1. monoclinic HfO2, substitutional boron impurity at the hafnium site, charge state -1, C1 symmetry: HSE06 at r2SCAN's lattice mean distance from B to 3 O neighbours (for the defect's B) 1.378 Å
2. α-quartz SiO2 [P3221], B on Si's site next to P on Si's site, charge 0, C1 symmetry: HSE06 at r2SCAN's lattice mean distance from B to 3 O neighbours (for the defect's B) 1.373 Å, bond length P-O (the shortest at the defect) 1.459 Å